DFT results

rev-vdW-DF2 gives the band of the torsion of OH bonded to Hf (one mode per cell) at the reacting site before the step O-H* + O-Hf(OH)3* → (O)2Hf(OH)2* + H2O (earlier: HfCl4 binds at O-H and loses Cl as HCl, then H2O replaces the grafted group's Cl with OH, releasing HCl (three times)) on amorphous SiO2 slab bearing 4.1 OH per square nanometer of surface (supercell cross-section 1.5 nm²) (remark: such values missed their lab check in r2SCAN+rVV10; one small patch, and a learned potential made the glass; less sure, as it couples to atoms that were held) a harm. freq. of 473 cm-1.

rev-vdW-DF2 predicts that the band of the rock of NH2 bonded to two Mo (mixed with the twist of NH2 bonded to two Mo; 2 modes per cell) at the reacting site after the step N2H4 → NH2* + NH2* (N2H4 dissociates at its N-N bond) on Mo(110) (clean) (supercell cross-section 1.1 nm²) (remark: such values missed their lab check in r2SCAN+rVV10; the product may have lower forms) has an intensity-weighted centroid of the harmonic frequencies of 604 cm-1.

DFT-r2SCAN predicts that the O-Y pair (O_i–Y_Al) in alpha-aluminum oxide (R-3c) (charge +1, C1 symmetry, local vibrational mode: the only one, mainly a stretch of O-O) (remark: its lab check passed, but had no case like this) has a harm. freq. of 1131 cm-1, an ω_harm (¹⁶O→¹⁸O at defect O) of 1101 cm-1 and a harmonic LVM frequency (¹⁸O instead of ¹⁶O on one atom 1.35 Å away from the defect oxygen) of 1101 cm-1.

DFT-PBEsol predicts that the band of the bend of OH bonded to two Hf (the highest in wavenumber of 5 such; one mode per cell) at the reacting site before the step O-H* + RuCp2 → O-Ru(C5H5)* + CpH on HfO2(-111) (monoclinic, hydroxylated, terminal OH 2.3/nm², bridging OH 2.3/nm²) (supercell cross-section 1.3 nm²) (remark: such values missed their lab check in r2SCAN+rVV10) has a harm. freq. of 1146 cm-1.

DFT-PBEsol gives the band of the skeletal bend at C bonded to Mo and O (mixed with the skeletal bend at Mo bonded to five C and N; one mode per cell) at the reacting site after the step Mo(CO)6 → Mo(CO)5* + CO on β-phase Si3N4 (0001) surface with areal densities of 6.0 NH2/nm² and 6.0 NH/nm² (supercell cross-section 1.5 nm²) (remark: such values missed their lab check in r2SCAN+rVV10; the product may have lower forms) a harm. freq. of 476 cm-1.

rev-vdW-DF2 gives the band of the Ge-Si stretch of SiH2 bonded to Cl and Ge (one mode per cell) at the reacting site after the step SiH2Cl2(g) → SiH2Cl* + Cl* (at two bonded surface atoms (bare Si and bare Ge)) on otherwise H-covered Si(110) (1.3 nm² cell) (remark: the product may have lower forms; less sure, as it couples to atoms that were held) a harm. freq. of 314 cm-1.

RPBE at r2SCAN's lattice gives the Se-C pair (Se_As–C_As) in gallium(III) arsenide (charge 0, Cs symmetry, local vibrational mode: the 2nd highest of 3) a harmonic mode frequency ω (64-site supercell, Brillouin zone sampled at one point) of 574 cm-1.

RPBE gives N on Ge's site next to Sn on Ge's site in diamond-cubic Ge (Fd-3m) (at the measured lattice, charge +1, C3v symmetry, local vibrational mode: the highest of 2) a harmonic mode frequency ω (64-site supercell, Brillouin zone sampled at one point) of 418 cm-1.

rev-vdW-DF2 gives the band of the C-O stretch of O bonded to C and Ru (the lower in wavenumber of 2 such; one mode per cell) at the reacting site after the step W(CO)6 → W(CO)5* + CO* on Ru(0001) (clean) (supercell cross-section 1.0 nm²) (remark: such values missed their lab check in r2SCAN+rVV10; the product may have lower forms) a harm. freq. of 1469 cm-1.

RPBE at r2SCAN's lattice gives the H-Hf pair (H_i–Hf_Al) in rhombohedral LAO (charge 0, C1 symmetry, local vibrational mode: the highest of 3 found about its light atoms, mainly a stretch of Hf-H) a harm. freq. of 1604 cm-1.

DFT-r2SCAN predicts that the Mn-B pair (Mn_Ga–B_Ga) in gallium(III) nitride (charge +2, Cs symmetry, local vibrational mode: the 4th highest of 8 found about its light atoms, mostly of atoms other than the defect's B, in a phonon gap) (remark: its lab check passed, but had no case like this) has a harm. freq. of 503 cm-1 and a mode wavenumber in the harmonic approximation (one N 1.53 Å from the defect's B labelled as ¹⁵N rather than ¹⁴N) of 494 cm-1.

DFT-PBEsol predicts that the band of the rock of CH3 bonded to C (mixed with the twist of CH2 bonded to C and Zn; the lower in wavenumber of 2 such; 2 modes per cell) at the reacting site before the step O-H* + O-ZnEt* → (O)2Zn* + C2H6 (earlier: ZnEt2 binds at O-H and loses Et as C2H6) on amorphous InGaZnO4 with 6.9 OH per nm² (1.2 nm² cell) (remark: such values missed their lab check in r2SCAN+rVV10; one small patch, and a learned potential made the glass) has an intensity-weighted centroid of the harmonic frequencies of 922 cm-1.